Computed values

Task: estimate the r²SCAN result for Sr2AgSbO6 (space group P21/c).
Answer: mean phonon frequency ⟨ω⟩ for Ag atoms 202 cm⁻¹, mean phonon frequency ⟨ω⟩ for Sr atoms 138 cm⁻¹, mean phonon frequency ⟨ω⟩ for Sb atoms 229 cm⁻¹ and mean phonon frequency ⟨ω⟩ for O atoms 412 cm⁻¹

Task: estimate the r²SCAN result for Ta4Rh5Sb5 (space group I-4).
Answer: mean phonon frequency ⟨ω⟩ for Ta atoms 141 cm⁻¹, mean phonon frequency ⟨ω⟩ for Rh atoms 189 cm⁻¹ and mean phonon frequency ⟨ω⟩ for Sb atoms 153 cm⁻¹

Q: What does r²SCAN give for Mn4GeSe8 (space group F-43m)?
A: The mean phonon frequency ⟨ω⟩ for Mn atoms is 180 cm⁻¹, the mean phonon frequency ⟨ω⟩ for Ge atoms is 160 cm⁻¹ and the mean phonon frequency ⟨ω⟩ for Se atoms is 121 cm⁻¹.

Task: estimate the r²SCAN result for MgSe2O5 (space group Pbcn).
Answer: mean phonon frequency ⟨ω⟩ for Mg atoms 300 cm⁻¹, mean phonon frequency ⟨ω⟩ for Se atoms 253 cm⁻¹ and mean phonon frequency ⟨ω⟩ for O atoms 431 cm⁻¹

Task: estimate the r²SCAN result for Na3B20 (space group Cmmm).
Answer: mean phonon frequency ⟨ω⟩ for Na atoms 161 cm⁻¹ and mean phonon frequency ⟨ω⟩ for B atoms 677 cm⁻¹

Task: estimate the r2SCAN+rVV10 result for Mg3ZnTe4 (space group P-43m).
Answer: mean phonon frequency ⟨ω⟩ for Mg atoms 231 cm⁻¹, mean phonon frequency ⟨ω⟩ for Zn atoms 130 cm⁻¹ and mean phonon frequency ⟨ω⟩ for Te atoms 99 cm⁻¹

Q: What does r2SCAN+rVV10 give for MgInGaTe4 (space group I-4)?
A: The mean phonon frequency ⟨ω⟩ for Mg atoms is 223 cm⁻¹, the mean phonon frequency ⟨ω⟩ for In atoms is 116 cm⁻¹, the mean phonon frequency ⟨ω⟩ for Ga atoms is 162 cm⁻¹ and the mean phonon frequency ⟨ω⟩ for Te atoms is 101 cm⁻¹.

Task: estimate the r²SCAN result for Ba3Sr2Si2N6 (space group C2/c).
Answer: mean phonon frequency ⟨ω⟩ for Ba atoms 95 cm⁻¹, mean phonon frequency ⟨ω⟩ for Sr atoms 143 cm⁻¹, mean phonon frequency ⟨ω⟩ for Si atoms 484 cm⁻¹ and mean phonon frequency ⟨ω⟩ for N atoms 457 cm⁻¹

Task: estimate the r²SCAN result for SrGa2P2 (space group R-3m).
Answer: mean phonon frequency ⟨ω⟩ for Sr atoms 121 cm⁻¹, mean phonon frequency ⟨ω⟩ for Ga atoms 161 cm⁻¹ and mean phonon frequency ⟨ω⟩ for P atoms 269 cm⁻¹

Q: What does r2SCAN+rVV10 give for Ag2HgSiSe3S (space group Cm)?
A: The mean phonon frequency ⟨ω⟩ for Ag atoms is 71 cm⁻¹, the mean phonon frequency ⟨ω⟩ for Hg atoms is 55 cm⁻¹, the mean phonon frequency ⟨ω⟩ for Si atoms is 356 cm⁻¹, the mean phonon frequency ⟨ω⟩ for Se atoms is 150 cm⁻¹ and the mean phonon frequency ⟨ω⟩ for S atoms is 254 cm⁻¹.

Task: estimate the r²SCAN result for CeVO4Cl (space group C2/m).
Answer: mean phonon frequency ⟨ω⟩ for Ce atoms 140 cm⁻¹, mean phonon frequency ⟨ω⟩ for V atoms 415 cm⁻¹, mean phonon frequency ⟨ω⟩ for O atoms 385 cm⁻¹ and mean phonon frequency ⟨ω⟩ for Cl atoms 159 cm⁻¹

Task: estimate the r²SCAN result for AlCr3VS8 (space group R3m).
Answer: mean phonon frequency ⟨ω⟩ for Al atoms 321 cm⁻¹, mean phonon frequency ⟨ω⟩ for Cr atoms 227 cm⁻¹, mean phonon frequency ⟨ω⟩ for V atoms 218 cm⁻¹ and mean phonon frequency ⟨ω⟩ for S atoms 271 cm⁻¹

Q: What does r²SCAN give for CaZn2N2 (space group P-3m1)?
A: The mean phonon frequency ⟨ω⟩ for Ca atoms is 229 cm⁻¹, the mean phonon frequency ⟨ω⟩ for Zn atoms is 176 cm⁻¹ and the mean phonon frequency ⟨ω⟩ for N atoms is 433 cm⁻¹.

Q: What does r²SCAN give for CuSnF6 (space group P-1)?
A: The mean phonon frequency ⟨ω⟩ for Cu atoms is 213 cm⁻¹, the mean phonon frequency ⟨ω⟩ for Sn atoms is 217 cm⁻¹ and the mean phonon frequency ⟨ω⟩ for F atoms is 302 cm⁻¹.

Q: What does r2SCAN+rVV10 give for Ag2TeCl6 (space group R-3)?
A: The mean phonon frequency ⟨ω⟩ for Ag atoms is 60 cm⁻¹, the mean phonon frequency ⟨ω⟩ for Te atoms is 133 cm⁻¹ and the mean phonon frequency ⟨ω⟩ for Cl atoms is 149 cm⁻¹.

Q: What does r²SCAN give for Cu2ZnTiS4 (space group I-42m)?
A: The mean phonon frequency ⟨ω⟩ for Cu atoms is 119 cm⁻¹, the mean phonon frequency ⟨ω⟩ for Zn atoms is 138 cm⁻¹, the mean phonon frequency ⟨ω⟩ for Ti atoms is 259 cm⁻¹ and the mean phonon frequency ⟨ω⟩ for S atoms is 265 cm⁻¹.

Q: What does r2SCAN+rVV10 give for SrAl2Se4 (space group Cccm)?
A: The mean phonon frequency ⟨ω⟩ for Sr atoms is 97 cm⁻¹, the mean phonon frequency ⟨ω⟩ for Al atoms is 316 cm⁻¹ and the mean phonon frequency ⟨ω⟩ for Se atoms is 143 cm⁻¹.

Q: What does r²SCAN give for V3Sb2S6 (space group P6_3/mcm)?
A: The mean phonon frequency ⟨ω⟩ for V atoms is 276 cm⁻¹, the mean phonon frequency ⟨ω⟩ for Sb atoms is 81 cm⁻¹ and the mean phonon frequency ⟨ω⟩ for S atoms is 288 cm⁻¹.

Q: What does r2SCAN+rVV10 give for C7H5Br2O2Re (space group P2_1/m)?
A: The mean phonon frequency ⟨ω⟩ for Re atoms is 168 cm⁻¹, the mean phonon frequency ⟨ω⟩ for H atoms is 1657 cm⁻¹, the mean phonon frequency ⟨ω⟩ for C atoms is 811 cm⁻¹, the mean phonon frequency ⟨ω⟩ for O atoms is 468 cm⁻¹ and the mean phonon frequency ⟨ω⟩ for Br atoms is 106 cm⁻¹.

Q: What does r²SCAN give for Ni3PdSi4 (space group P2_1/m)?
A: The mean phonon frequency ⟨ω⟩ for Ni atoms is 202 cm⁻¹, the mean phonon frequency ⟨ω⟩ for Pd atoms is 156 cm⁻¹ and the mean phonon frequency ⟨ω⟩ for Si atoms is 301 cm⁻¹.

Q: What does r2SCAN+rVV10 give for I-Cu2MoS4?
A: The mean phonon frequency ⟨ω⟩ for Cu atoms is 148 cm⁻¹, the mean phonon frequency ⟨ω⟩ for Mo atoms is 245 cm⁻¹ and the mean phonon frequency ⟨ω⟩ for S atoms is 270 cm⁻¹.

Task: estimate the r²SCAN result for Mg2PSe (space group R3m).
Answer: mean phonon frequency ⟨ω⟩ for Mg atoms 214 cm⁻¹, mean phonon frequency ⟨ω⟩ for P atoms 248 cm⁻¹ and mean phonon frequency ⟨ω⟩ for Se atoms 122 cm⁻¹

Task: estimate the r2SCAN+U result for NdVO3 (space group P-1).
Answer: mean phonon frequency ⟨ω⟩ for Nd atoms 134 cm⁻¹, mean phonon frequency ⟨ω⟩ for V atoms 310 cm⁻¹ and mean phonon frequency ⟨ω⟩ for O atoms 416 cm⁻¹

Task: estimate the r2SCAN+U result for Ba3CoRu2O9 (space group P-3m1).
Answer: mean phonon frequency ⟨ω⟩ for Ba atoms 114 cm⁻¹, mean phonon frequency ⟨ω⟩ for Co atoms 192 cm⁻¹, mean phonon frequency ⟨ω⟩ for Ru atoms 259 cm⁻¹ and mean phonon frequency ⟨ω⟩ for O atoms 387 cm⁻¹

Task: estimate the r²SCAN result for Na5AgGe2S7 (space group C2/c).
Answer: mean phonon frequency ⟨ω⟩ for Na atoms 138 cm⁻¹, mean phonon frequency ⟨ω⟩ for Ag atoms 59 cm⁻¹, mean phonon frequency ⟨ω⟩ for Ge atoms 211 cm⁻¹ and mean phonon frequency ⟨ω⟩ for S atoms 222 cm⁻¹

Task: estimate the r2SCAN+rVV10 result for alpha-As2Te3 (space group C2/m).
Answer: mean phonon frequency ⟨ω⟩ for As atoms 128 cm⁻¹ and mean phonon frequency ⟨ω⟩ for Te atoms 95 cm⁻¹

Task: estimate the r2SCAN+rVV10 result for MgIn2Te4 (space group R-3m).
Answer: mean phonon frequency ⟨ω⟩ for Mg atoms 198 cm⁻¹, mean phonon frequency ⟨ω⟩ for In atoms 115 cm⁻¹ and mean phonon frequency ⟨ω⟩ for Te atoms 97 cm⁻¹

Task: estimate the r²SCAN result for PbFCl-type CaHCl.
Answer: mean phonon frequency ⟨ω⟩ for Ca atoms 178 cm⁻¹, mean phonon frequency ⟨ω⟩ for H atoms 944 cm⁻¹ and mean phonon frequency ⟨ω⟩ for Cl atoms 161 cm⁻¹